{"formula": "Si3Ge2Sn", "sg": "P3m1", "xc": "PET-OMAD-S (machine-learned potential)", "enthalpy of formation [eV per atom]": 0.08}